DFT results

gaseous Ir(Me-amd)(cod) (name: (1,5-cyclooctadiene)(N,N'-dimethylacetamidinato)iridium) was studied in PBE0-D3(BJ)//ωB97X-D3(BJ) (remark: not checked against measurements; more diffuse functions might bind the anion more; the ion is at best metastable), where its vertical detachment energy (VDE) of the anion equals 0.29 eV. gaseous W(OMe)2 (name: dimethoxotungsten) was studied in PBE0-D3(BJ)//ωB97X-D3(BJ) (remark: not checked against measurements; the ion is at best metastable), where its vertical detachment energy (VDE) of the anion equals 0.98 eV. gaseous Sc(SH) (name: (sulfanyl)scandium) was studied in ωB97M-V//ωB97X-D3(BJ) (remark: not checked against measurements), where its vertical detachment energy (VDE) of the anion equals 1.19 eV. Within PBE0-D3(BJ)//ωB97X-D3(BJ), gaseous AgCl(PMe3) (name: chloro(trimethylphosphine)silver) (remark: not checked against measurements; the ion is at best metastable) is found to have a vertical detachment energy (VDE) of the anion of 0.85 eV. gaseous Fe(PF3) (name: (trifluorophosphine)iron) was studied in r2SCAN-D4//ωB97X-D3(BJ) (remark: not checked against measurements), where its vertical detachment energy (VDE) of the anion equals 1.16 eV. gaseous ZnEt2(PMe3) (name: diethyl(trimethylphosphine)zinc) was studied in B2GP-PLYP-D3(BJ)//ωB97X-D3(BJ) (remark: not checked against measurements; the ion is at best metastable), where its vertical detachment energy of the anion (weakly bound fragments) equals 0.26 eV. Within r2SCAN-D4//ωB97X-D3(BJ), gaseous ZnEtF (name: ethylfluorozinc) (remark: not checked against measurements; the ion is at best metastable) is found to have a vertical detachment energy (VDE) of the anion of 1.01 eV. gaseous SeOCl (name: chlorooxoselenium) was studied in ωB97M-V//ωB97X-D3(BJ) (remark: not checked against measurements; a ground state's spin is unsure; spin-contaminated), where its vertical detachment energy (VDE) of the anion equals 4.32 eV.